{"formula": "Si–O bond cleavage in Si(OSiH3)F2-OSiH3 (a cluster model of SiO2) by HF2⁻ in aqueous solution", "case": "3 further explicit waters, etchant at 1 mol/L, associative path", "xc": "ωB97M-V/SMD//B3LYP-D4", "remark": "this method missed its lab check", "G(product complex) − G(separated reactants) at 25 °C [kJ/mol]": -15.5}